Calculated properties

Compound, Symmetry, System, Theory, Remark, Result
PdBa2O3, No. 71, p-type carriers, r2SCAN+SOC, "The undoped crystal's own electrons and holes change the coefficient by 10 μV/K or more up to 10¹⁸ per cm³ at 300 K, up to 10²⁰ at 600 K and up to 10²⁰ at 900 K, and the second set's often at heavier doping and lower temperature too. Those values, of which some even have their sign reversed, hang on the gap, and on giving electrons and holes the same relaxation time. r2SCAN usually makes a gap too narrow. HSE06 gives these bands a gap of 1.70 eV", 300 K Seebeck coefficient when doped to 1e+18 carriers per cubic centimeter 353 uV/K; 300 K Seebeck coefficient when doped to 1e+19 carriers per cubic centimeter 433 uV/K; 300 K Seebeck coefficient when doped to 1e+20 carriers per cubic centimeter 239 uV/K; 300 K Seebeck coefficient when doped to 1e+21 carriers per cubic centimeter 62 uV/K
InY3O6, No. 148, -, r²SCAN, -, constant-volume temperature coefficient of the bandgap at 300 K -0.60 meV/K; electron-phonon zero-point renormalization of the band gap (fixed lattice) -457 meV; constant-volume vibrational band-gap renormalisation at 300 K -549 meV